Computed values

According to DFT-PBEsol, an As dopant on a Si site (AsSi) (next to 1 C) in CSi3 (space group P3m1, trigonal) (1 in 27) has a substitution energy of 0.8 eV. At the DFT-PBE level, WMo2Si6(001) surface (space group C222, orthorhombic) (19.9 Å film) shows a surface energy of 1.9 J/m². At the r2SCAN+rVV10 level, neutral antisite W on the Se sublattice (WSe) in WSeTe (space group P-6m2, hexagonal) (24-atom cell, from the pure elements) (remark: doubtful: it includes the strain energy of another functional's geometry) shows a formation energy of 6.1 eV. At the HSE06@PBE level, Ge2N2O(010) surface (space group Cmc21, orthorhombic) (8.8 Å film) shows an electron affinity of 4.6 eV.